DFT results

HISS run on Co1 Fe1 Sb1 in #129 finished: net moment = 1.50 μB per atom
HSE06 hybrid DFT run on Co1 Ni3 Pt2 in #156 finished: net moment = 0.87 μB per atom